r2SCAN predicts that La4PdZn (F-43m) has a ħω_p of 1.29 eV, a Fermi velocity vF (rms) of 1.47 ×10⁵ m/s and an electrical resistivity times electron MFP of 47.6 ×10⁻¹⁶ Ω m².